Computed values

According to HSE06@PBE, hydrophilite (CaCl2) has a calculated band-gap energy of 7.1 eV. When CaCl2 (Pnnm) is measured, the band gap is 10.5 eV (single crystal, XPS and quantum yield).